Li₅Al₃Si₂P₂ in P4̄m2, temperature: 300, carriers: holes, doping: 19
functional: r2SCAN's bands with HSE06's correction to the gap (without spin-orbit coupling)
calculated bandgap used in the calculation: 0.95 eV

KScO₂ in P6₃/mmc, temperature: 300, carriers: electrons, doping: 19
functional: r2SCAN's bands with HSE06's correction to the gap (without spin-orbit coupling)
calculated bandgap used in the calculation: 5.48 eV

AgCd2InSe4 in Pmn21, temperature: 300, carriers: electrons, doping: 19
functional: r2SCAN's bands with HSE06's correction to the gap (without spin-orbit coupling)
calculated bandgap used in the calculation: 1.30 eV

PdGeS₃ in Pmma, temperature: 300, carriers: holes, doping: 19
functional: r2SCAN's bands with HSE06+D3's correction to the gap (without spin-orbit coupling)
calculated bandgap used in the calculation: 1.82 eV

Cd₂SiO₄ in I4̄2m, temperature: 300, carriers: electrons, doping: 19
functional: r2SCAN's bands with HSE06's correction to the gap (without spin-orbit coupling)
calculated bandgap used in the calculation: 3.39 eV